Computed values

TiIr2Ga in P4/mmm, no. 123, neutral point defect Ti(Ir), calculated in a cell of 32 atoms by hybrid DFT (HSE06) -> density of states within about 0.4 eV of the Fermi level 0.313 states/eV per atom
Co4Ni2Pt3Cu in Cm by DFT (r2SCAN) -> density of states within about 0.4 eV of the Fermi level 0.886 states/eV per atom, spin polarisation near the Fermi level -64.67 %, largest spin moment on one atom 2.123 μB, energy of mixing from Co4Ni5Cu and Co4Pt5Cu in the Cm structure -34.33 meV/atom
BiFeAl2O6 in R3, no. 146, neutral point defect V(O) (4-fold site), calculated in a cell of 40 atoms by DD-RSH-CAM (remark: not the ground state; doubtful) -> computed widest gap near the Fermi level 1.963 eV
Ruddlesden-Popper Ba2ZrO4 in I4/mmm, no. 139, (100) facet, 8.3 Å thick by DFT-PBEsol -> ionization energy 3.9 eV
Ni5SiSe2 in I4/mmm, no. 139 by rev-vdW-DF2 -> density of states within about 0.4 eV of the Fermi level 0.583 states/eV per atom
La3In2, (010) thin film, ≈7 Å thick, In → Ga substitution at the outermost In sites by DFT-PBEsol -> mean distance to the nearest neighbour 2.940 Å, height between the outermost atoms 6.017 Å, distance from a replaced site to the nearest atom of the rest of the film 2.693 Å
wurtzite ZnSe in P63mc, Sn substituting for Se, 1 in 18 by DFT (r2SCAN) -> lattice constant a 4.004 Å, lattice constant c 6.661 Å, mean distance from the doped site to its 4 nearest neighbours 2.623 Å, change in volume per atom 1.607 %
Ta3W2Mo2 in Fmmm, no. 69 by hybrid DFT (HSE06) -> computed band gap 0.0 eV